Simulation summary

freestanding HfO2 membrane with (101) faces and 6 cation layers, derived from the tetragonal P42/nmc polymorph, indexed on a 3.6 × 3.6 × 5.2 Å cell, bare, doped with 1 Ce for Hf per 45 Å² cell, dopants in the second cation layer by LDA on r2SCAN+rVV10 geometries (remark: the same calculation in r2SCAN+rVV10 missed its lab check; the doped film is only metastable) → segregation energy from the film's middle (negative if favorable) -0.021 eV per Ce